[ωB97M-V//ωB97X-D3(BJ)] gas-phase dissociation TiEtCl2⁺ → TiEtCl + Cl⁺ (remark: not checked against measurements): dissociation energy at 0 K = 10.03 eV
[DFT-LDA] rutile TiO2 with 2 Al for Ti and 1 O vacancy in 8 formula units, lowest arrangement found, (110) film at 0% biaxial strain, space group Cm, the ideal rutile cell's axes a ≤ b (remark: the same calculation in PBEsol on the r2SCAN+rVV10 structure missed its lab check): optical permittivity along a = 5.63, optical permittivity along b = 5.63, optical permittivity along c = 6.55